Simulation summary

An O atom (bonded to 2 In, 1 Ga and 1 Zn; 2.91 Å from the defect) at an O vacancy (charge +2; the missing O was bonded to 3 In and 1 Ga; nearest metals In at 2.4 Å, In at 2.6 Å, Ga at 2.7 Å, In at 3.0 Å and Zn at 3.6 Å) in reduced-density amorphous InGaZnO4 (ρ = 4.75 g cm⁻³) was studied in LAK on r²SCAN geometries (remark: such values missed their lab check; a learned potential made the glass; the structure isn't a minimum in HSE06; includes a lasting rearrangement of the glass), where its quadrupole coupling C_Q of ¹⁷O equals 1.18 MHz.